DFT results

clean Cu(100), Cl atom (in Cl5Si2; bonded to Si; Cl-Si 2.09 Å; one of 2 alike) of reacted Si2Cl6 (split into Cl5Si2 (on Cu) and Cl (on Cu)), coverage 0.99 per nm² by RPBE ΔSCF on r2SCAN+rVV10 geometries (remark: not checked against measurements; other products may be lower) => Cl 2p3/2 binding energy shift relative to Cl bonded to Si in gas-phase Si2Cl6 (work function of the adsorbate-free surface added) -2.93 eV
clean Au(111), Cl atom (in ClMoO2; bonded to Mo) of the adsorbed product of the step MoO2Cl2 → MoO2Cl* + Cl*, coverage 0.86 per nm² by RPBE ΔSCF on r2SCAN+rVV10 geometries (remark: not checked against measurements; the real surface's full reconstruction is left out; the product may have lower forms) => Cl 2p3/2 binding energy shift relative to Cl bonded to Mo in gas-phase MoO2Cl2 (work function of the adsorbate-free surface added) -3.13 eV
hydroxylated α-Al2O3(0001), with 15.3 bridging OH per nm², Cl atom (in Cl3Ta; bonded to Ta; accepting an H bond from O; one of 2 alike) of the adsorbed product of the step O-H* + O-TaCl4* → (O)2TaCl3* + HCl (earlier: TaCl5 binds at O-H and loses Cl as HCl), coverage 0.73 per nm² by PBEsol ΔSCF on r2SCAN+rVV10 geometries (remark: not checked against measurements; the product may have lower forms) => Cl 2p3/2 core-level shift vs. the mean of the 5 Cl atoms bonded to Ta in gas-phase TaCl5 -3.35 eV
amorphous Ta2O5 with 4.7 OH groups/nm², Cl atom (bonded to Ta of the surface; accepting an H bond from O) of reacted HCl (split into Cl (on Ta) and H (on O)), coverage 0.79 per nm² by HSE06 ΔSCF on r2SCAN+rVV10 geometries (remark: not checked against measurements; one small patch, and a learned potential made the glass; the surface is metastable, as it has a lower form; other products may be lower) => Cl 2p3/2 binding energy shift relative to Cl bonded to H in gas-phase HCl -4.48 eV